DFT results

crystal	symmetry	method	remark	E_f [eV per atom]
Ni2SeS3	P-3m1, No. 164	r2SCAN	doubtful: it includes the strain energy of another functional's geometry	-0.3